Calculated properties

## NaSr3Sb2H in No. 71, (100) surface, t_film = 4.7 Å
DFT (r2SCAN) results
slab thickness between the outermost nuclei: 6.879 Å
shortest interatomic contact: 2.576 Å

## Ca2H3Br in No. 164, (10-10) surface, t_film = 10.0 Å
hybrid DFT (HSE06) results
slab thickness between the outermost nuclei: 9.037 Å
shortest interatomic contact: 2.087 Å

## SrIn8 in No. 139, (100) surface, t_film = 9.8 Å
DFT (r2SCAN) results
remark: doubtful: the cells may differ in a second way, such as a distortion that only some of them made, so their differences needn't come from the stated change
slab thickness between the outermost nuclei: 8.976 Å

## CsGaH4 in No. 62, (100) surface, t_film = 14.8 Å
hybrid DFT (HSE06) results
remark: doubtful: two programs disagree under PBEsol
slab thickness between the outermost nuclei: 15.42 Å
shortest interatomic contact: 1.590 Å

## Fr2PdH6 in No. 225, (110) surface, t_film = 12.8 Å
hybrid DFT (HSE06) results
slab thickness between the outermost nuclei: 11.68 Å
shortest interatomic contact: 1.603 Å

## KHBr2 in No. 140, (100) surface, t_film = 3.6 Å
hybrid DFT (HSE06) results
slab thickness between the outermost nuclei: 1.844 Å
shortest interatomic contact: 1.703 Å

## Cu2GeO3 in No. 9, (010) surface, t_film = 15.9 Å
hybrid DFT (HSE06) results
remark: doubtful: the cells may differ in a second way, such as a distortion that only some of them made, so their differences needn't come from the stated change
slab thickness between the outermost nuclei: 14.48 Å

## TlCO2H in No. 52, (001) surface, t_film = 5.8 Å
hybrid DFT (HSE06) results
slab thickness between the outermost nuclei: 4.770 Å
shortest interatomic contact: 1.107 Å

## BaH2TeO2F4 in No. 31, (100) surface, t_film = 12.3 Å
hybrid DFT (HSE06) results
slab thickness between the outermost nuclei: 11.96 Å
shortest interatomic contact: 0.961 Å

## potassium borohydride in No. 137, (100) surface, t_film = 11.6 Å
hybrid DFT (HSE06) results
slab thickness between the outermost nuclei: 11.25 Å
shortest interatomic contact: 1.222 Å

## In2ZrCl6 in No. 12, (001) surface, t_film = 22.9 Å
DFT-PBEsol results
remark: doubtful: the cell may not be fully relaxed
slab thickness between the outermost nuclei: 20.89 Å

## RbAlSbH in R3m, (11-20) surface, 13.1 Å film
hybrid DFT (HSE06) results
slab thickness between the outermost nuclei: 11.49 Å
shortest interatomic contact: 1.644 Å

## thulium trihydride in No. 194, (0001) surface, t_film = 12.8 Å
DFT-PBEsol results
slab thickness between the outermost nuclei: 11.68 Å
shortest interatomic contact: 2.046 Å

## Na5H4F in No. 12, (100) surface, t_film = 9.7 Å
hybrid DFT (HSE06) results
slab thickness between the outermost nuclei: 8.423 Å
shortest interatomic contact: 2.098 Å

## Cs5HF4 in No. 87, (110) surface, t_film = 20.1 Å
hybrid DFT (HSE06) results
slab thickness between the outermost nuclei: 19.18 Å
shortest interatomic contact: 2.788 Å

## Fe2Rh3Cu in No. 164, (10-10) surface, t_film = 10.8 Å
DFT-PBEsol results
remark: doubtful: the cell's symmetry or starting geometry may have kept it from a lower structure
slab thickness between the outermost nuclei: 9.519 Å

## K2HfH6 in No. 189, (10-10) surface, t_film = 21.7 Å
hybrid DFT (HSE06) results
slab thickness between the outermost nuclei: 19.84 Å
shortest interatomic contact: 1.940 Å

## KHSe3 in No. 2, (100) surface, t_film = 18.9 Å
DFT-PBEsol results
slab thickness between the outermost nuclei: 17.15 Å
shortest interatomic contact: 1.503 Å

## hexagonal close-packed tin, (0001) surface, t_film = 21.3 Å
DFT (r2SCAN) results
slab thickness between the outermost nuclei: 18.75 Å
shortest interatomic contact: 3.219 Å

## AlTiSiN in No. 186, (10-10) surface, t_film = 7.4 Å
DFT (r2SCAN) results
slab thickness between the outermost nuclei: 7.887 Å

## YAgAl in No. 187, (11-20) surface, t_film = 6.9 Å
DFT (r2SCAN) results
remark: doubtful: the cells may differ in a second way, such as a distortion that only some of them made, so their differences needn't come from the stated change
slab thickness between the outermost nuclei: 4.696 Å

## BaMgBiH in No. 129, (100) surface, t_film = 7.1 Å
hybrid DFT (HSE06) results
slab thickness between the outermost nuclei: 5.097 Å
shortest interatomic contact: 2.509 Å

## Ba2GaSn6 in No. 225, (110) surface, t_film = 10.8 Å
DFT (r2SCAN) results
remark: doubtful: the cell's symmetry or starting geometry may have kept it from a lower structure
slab thickness between the outermost nuclei: 10.33 Å

## KGaH2 in Cmcm, (001) surface, 13.5 Å film
DFT (r2SCAN) results
slab thickness between the outermost nuclei: 11.66 Å
shortest interatomic contact: 1.624 Å